First-principles data

[RPBE//r2SCAN+rVV10] a-SiO2 surface with OH coverage of 4.1 nm⁻², etch step (*O)SiF3 + MeOH(g) → *OH + SiF3(OCH3)(g) (MeOH breaking the last Si-O back bond; once the site has reacted with 2 HF), reaction site: Si, initial bonds to F: 1.56, 1.57 and 1.57 Å, to O: 1.60 Å, bond broken: 1.60 Å, cell area: 1.45 nm² (remark: r2SCAN+rVV10 missed its lab check on barriers; one patch of a glass that a learned potential made; one site of one small amorphous model; the surface is metastable, as it has a lower form): ΔE‡ relative to the adsorbed reactants = 1.08 eV, transition-state energy relative to the separated reactants = 1.07 eV, reverse activation energy relative to the adsorbed products = 1.15 eV
[r2SCAN+rVV10] clean Si(001)-(2×1), reaction SnCl2(g) → SnCl2* (addition to dangling bonds; the Sn atom bridges the two sites) at the two atoms of one dimer (bare Si and bare Si), cell cross-section 2.36 nm² parallel to the surface (remark: this method missed its lab check on barriers; no saddle was found): barrier height with respect to the start of the path = 0.00 eV